Computed values

When Ge3Si (C2/m) is calculated with PBEsol, the minimum distance from Ge to its nearest neighbors is 2.409 Å and the distance from germanium to the furthest atom in its first coordination sphere is 2.466 Å.

When monoclinic Si2GeO6 (No. 5) is calculated with PBEsol (remark: doubtful), the minimum distance from Ge to its nearest neighbors is 1.757 Å and the distance from germanium to the furthest atom in its first coordination sphere is 1.760 Å.

When monoclinic CoNi3Ge2Si2 (No. 6) is calculated with PBEsol, the minimum distance from Ge to its nearest neighbors is 2.316 Å and the distance from germanium to the furthest atom in its first coordination sphere is 2.747 Å.

We ran PBEsol on monoclinic GeSi2 (No. 8) and found that its minimum distance from Ge to its nearest neighbors is 2.393 Å and its distance from germanium to the furthest atom in its first coordination sphere is 2.461 Å.

We ran PBE on monoclinic ordered Ge2.5Si0.5N4 (No. 6) and found that its minimum distance from Ge to its nearest neighbors is 1.836 Å and its distance from germanium to the furthest atom in its first coordination sphere is 1.888 Å.

When Ge8SSe4Te3 (Pm) is calculated with rev-vdW-DF2, the minimum distance from Ge to its nearest neighbors is 2.425 Å and the distance from germanium to the furthest atom in its first coordination sphere is 3.131 Å.